First-principles data

bixbyite In2O3 [Ia-3], N on O's site next to a vacancy of In, in its lowest form at each charge
functional: HSE
remark: the supercell may bias an open shell's anisotropy; not checked against measurements
slope of the formation energy with tensile biaxial strain in the (001) plane (charge 0, minimum over orientations): -81 meV/%
slope of the formation energy with tensile biaxial strain in the (001) plane (charge 0, maximum over orientations): 11 meV/%
slope of the formation energy with tensile strain under uniaxial stress along [110] (charge 0, minimum over orientations): -50 meV/%
slope of the formation energy with tensile strain under uniaxial stress along [110] (charge 0, maximum over orientations): 57 meV/%

rutile MgF2 [P42/mnm], interstitial C, with the pure elements as reservoirs
functional: rev-vdW-DF2 with HSE06 band edges
remark: a lower state may be missing; not checked against measurements
formation energy with Fermi level in mid gap: 8.51 eV
most stable charge with Fermi level in mid gap: 0.00 e

CH3NHCH2* → CH3NHCH* + H* on W(110)
functional: harmonic transition-state theory on rev-vdW-DF2
remark: this method missed its lab check on barriers
log10 of the forward rate constant in s⁻¹ (200 °C): 9.2
log10 of the forward rate constant in s⁻¹ (300 °C): 9.9
log10 of the forward rate constant in s⁻¹ (400 °C): 10.4
log10 of the backward rate constant in s⁻¹ (300 °C, per site at unit coverages): 5.0

amorphous mixed oxide of indium, gallium and zinc in the atomic proportions 3:1:2, O atom (bonded to 2 In, 1 Ga and 1 Zn; 3.14 Å from the defect) at an O vacancy holding one H (charge +1; as H on metal; the missing O was bonded to 2 In and 1 Ga; nearest metals In at 2.0 Å, In at 2.4 Å, Ga at 2.4 Å, Ga at 3.2 Å and Zn at 3.5 Å)
functional: r²SCAN
remark: such values missed their lab check; a learned potential made the glass; the sign means little, as η is near 1
quadrupole coupling C_Q of ¹⁷O: -1.88 MHz
field-gradient asymmetry η: 0.93

bare Cu(111) surface, tetrakis(dimethylamido)hafnium adsorbed on a full inhibitor layer of (dimethylamino)dimethyl(octyl)silane (bound by SiMe2(nOct)(NMe2) → SiC12H28N* + ½ H2; 1.3 per nm²), less one molecule per cell,, 1.48 nm² cell
functional: r2SCAN+rVV10
shortest distance from the molecule's Hf to the surface's Cu: 3.19 Å
shortest distance from the molecule's N to the surface's Cu: 2.08 Å
height of the precursor's Hf above the undisturbed layer's top heavy atom: -1.6 Å
net Bader charge of the adsorbed molecule: 0.04 e

Ru(0001)-(1×1)-H with H in all fcc hollows, O atom (bonded to Ru; one of 2 alike) of intact adsorbed RuO4, coverage 0.99 per nm²
functional: r2SCAN ΔSCF on r2SCAN+rVV10 geometries
remark: its lab check passed, but had no case like this; at best metastable, as a reacted form is lower; a charge-transfer final state, so the main line may lie higher
core-level O 1s binding energy (from the Fermi level, calibrated to one measured line): 529.21 eV

m-HfO2(001) on a-SiO2, O atom (bonded to 3 Hf at 2.02 to 2.18 Å; 2.5 Å from the defect's centre; 3.2 Å into the monoclinic HfO2 from the interface) at an O vacancy (charge 0; 1.8 Å into the monoclinic HfO2 from the interface) in a stack
functional: HSE06 ΔSCF
remark: atoms' shifts narrowly missed their lab check; one small model of the interface
core-level O 1s binding-energy shift (relative to the same atom without the defect): 0.09 eV

Si(100)-2×1 slab with the dangling bond of every dimer atom saturated by one H, reaction Si-H* + SiH4 → Si-SiH3* + H2 (ligand exchange on a hydrogen-ended surface), 1.18 nm² cell
functional: RPBE//r2SCAN+rVV10
remark: not checked against measurements
activation barrier (from the adsorbed state): 2.51 eV
transition-state energy (relative to the separated reactants): 2.69 eV
reverse barrier (from the adsorbed products): 2.61 eV
overall barrier (largest rise from any state to a later one, desorption included): 2.69 eV

BAs [F-43m], S solute atom at an As lattice site, coherent TB on (111),, a rotation twin, charge +1
functional: r2SCAN (VASP)
Bader charge of S (on the site nearest the fault plane): -1.1 e
shortest S-B distance (on the site nearest the fault plane): 2.031 Å
displacement of S off its site (on the site nearest the fault plane): 0.01 Å
Bader charge of S (far from the fault): -1.2 e
shortest S-B distance (far from the fault): 2.031 Å
displacement of S off its site (far from the fault): 0.00 Å

amorphous HfO2 with 6.7×10¹⁴ F atoms/cm², reaction Hf* + F* + SiH4(g) → HfH* + SiH3F(g) at a top Hf atom (originally bonded to 5 F and 1 O), 1.19 nm² cell
functional: ωB97M-V//r2SCAN+rVV10
remark: not checked against measurements; one patch of a glass that a learned potential made; the surface is metastable, as it has a lower form
reaction energy of the ligand's uptake: 0.95 eV

HCHO_ad → CH2_ad + O_ad on the (010) facet of ScSi terminated by both Sc and Si (axis lengths c < a < b)
functional: harmonic transition-state theory on RPBE//rev-vdW-DF2
remark: the program warned about an electronic state
log10 of the backward rate constant in s⁻¹ (300 °C, per site at unit coverages): -2.8

gas-phase dissociation Ru(CO)4(NCMe) → Ru(CO)4 + MeCN, NCMe: acetonitrile
functional: ωB97M-V//ωB97X-D3(BJ)
remark: not checked against measurements
bond dissociation energy at 0 K: 0.83 eV

the reaction CH3C(C)CH* → CH3CCH* + C* on Al/Ni-terminated NiAl(110)
functional: optB88-vdW//rev-vdW-DF2
remark: not checked against measurements
reaction energy (each species adsorbed separately): 0.05 eV

wurtzite GaN [P63mc], Cu on Ga's site, charge -1, spin 1/2, about Cs symmetry, nucleus: N with 3 Ga at 1.90 to 1.91 Å and 1 Cu at 2.05 Å, 2.05 Å from the atom with the most spin
functional: HSE
isotropic ¹⁴N hyperfine coupling a: 2.51 MHz
axial ¹⁴N hyperfine coupling b (A∥ = a + 2b): 1.60 MHz
quadrupole coupling eQVzz/h of ¹⁴N: -1.15 MHz
field-gradient asymmetry η: 0.36
net spin on the atom (in its Voronoi cell): 0.025 electrons
net s spin on the atom (in its PAW sphere): 0.001 electrons

orthorhombic Hf0.5Zr0.5O2 film between (001)-oriented tungsten electrodes, with 6.0 extra oxygen atoms per square nanometer, Hf atom (bonded to 6 O at 1.95 to 2.74 Å and 1 F at 2.23 Å; bonded to the added F; 3.2 Å into the orthorhombic Hf0.5Zr0.5O2 from the electrode's outer plane that the polarization points away from) at F on O's site (1.9 Å into the orthorhombic Hf0.5Zr0.5O2 from the electrode's outer plane that the polarization points away from) in a stack
functional: PBEsol ΔSCF on r2SCAN geometries
remark: atoms' shifts narrowly missed their lab check; one small model of the interface; the stack has a lower, rebuilt form; the frozen core made Hf's shifts 21% too large in test molecules
core-level Hf 4f binding-energy shift (relative to the same atom without the defect): -0.02 eV
initial-state part of the Hf 4f shift (relative to the same atom without the defect): -0.04 eV
final-state (screening) part of the Hf 4f shift (relative to the same atom without the defect): 0.02 eV

reaction Si2H6* + Cl* → SiH3SiH2* + HCl* on Si-terminated C54-TiSi2(111) precovered with 10.3 Cl per nm², 1.36 nm² cell
functional: RPBE//rev-vdW-DF2
remark: not checked against measurements; the surface itself rearranges; the layer rearranges into a lower form than its reference; an adsorbed state may be short-lived; it may split as it lands; the layer rearranges into a higher form than its reference, and a lower one may exist; the layer has a lower arrangement that the search missed; may include a further rebuilding of the surface
reaction energy (each species adsorbed separately): 0.58 eV